With r²SCAN, we obtain for Mg₅CuGa₄ (space group P4/mmm) a Vzz(Cu) of 1.27 ×10²¹ V/m², a quadrupole asymmetry parameter for copper of 0.00, a magnitude of the Cu quadrupole coupling constant of 6.78 MHz and a frequency of the uppermost Cu NQR line of 3.39 MHz.

With r²SCAN, we obtain for Ca₆Ag₂S (space group P2₁/c) an Ag 4d orbital occupancy per atom of 9.9, a silver 4d band centre (filled states only, Fermi level at zero) of -5.06 eV, a S 3p orbital occupancy per atom of 5.5 and a sulfur 3p band centre (filled states only, Fermi level at zero) of -4.54 eV.

Calculations on Pd₃Ag₂S (space group P4₁32) with HSE yield a computed electronic band gap of 0.0 eV. When Pd3Ag2S (phase not stated) is measured, the band gap is 0 eV (a metal, no gap).

With r2SCAN+rVV10, we obtain for K₂Sb₂SeS₃ (space group P1) a Sb–S nearest-neighbor distance of 2.43 angstrom, a Sb–Se nearest-neighbor distance of 2.58 angstrom and a K–S nearest-neighbor distance of 3.14 angstrom.

Calculations on GaSb₂Te₂Cl₄ (space group P-1) with r2SCAN+rVV10 yield an E above hull of 0.0 meV per atom, an E_coh per atom of 2.94 eV atom⁻¹, a volumetric mass density of 4.31 g cm⁻³ and a DFT+SOC formation energy of -0.838 eV atom⁻¹.

With r2SCAN+rVV10, we obtain for ZrTi3Se8 (space group R-3m) an imaginary part of the dielectric constant due to interband transitions at 3 eV of 5.0 and an imaginary part of the dielectric constant due to interband transitions at 5 eV of 8.8.

With r²SCAN, we obtain for ScZrSn (space group P4/nmm) a C_abs/V of a small sphere in water (400–700 nm) of 17 μm²/μm³ and a C_abs/V of a small sphere in water (700–1350 nm) of 5.1 μm²/μm³.

With r2SCAN+rVV10, we obtain for Y₅Bi₃S (space group P6₃/mcm) a S 3p orbital occupancy per atom of 4.7 and a sulfur 3p band centre (filled states only, Fermi level at zero) of -4.97 eV.

Calculations on Y₂AuZn₁₆ (space group R3m) with r²SCAN yield an average Bader volume of Y of 16.3 Å3, an average Bader volume of Au of 21.8 Å3 and an average Bader volume of Zn of 15.1 Å3.

With r²SCAN, we obtain for HoAcO₃ (space group Pnma) (remark: 4f levels left out) an E above hull of 0.0 meV per atom and a volumetric mass density of 9.25 g cm⁻³.

Calculations on RbLi₂Sb (space group Pmmn) with r2SCAN+rVV10 yield a splitting of the top two valence bands of 0.39 eV.

With HSE, we obtain for BaMnP2O7 (space group P-1) a computed electronic band gap of 5.6 eV.

With r²SCAN, we obtain for NaAg₂AsS₄ (space group I-42m) a band gap pressure coefficient of 31.5 meV/GPa, a computed band gap volume deformation potential of -1.31 eV, a computed direct band gap deformation potential ∂Eg,dir/∂ln V of -1.23 eV and a B of 41.4 GPa.

Calculations on LiV₄O₁₀ (space group P1) with r2SCAN+U yield an effective mass mn* for electrons 4° away from [110] of 1.9 m_e and an effective mass mn* for electrons 6° away from [1−10] of 3.7 m_e.

With r²SCAN, we obtain for Ac₃Mg₂TaO₉ (space group P-3m1) an electron effective mass m* of 0.79 m_e.

With r²SCAN, we obtain for V4GaC2 (space group Cmcm) an E_form of -0.5 eV atom⁻¹.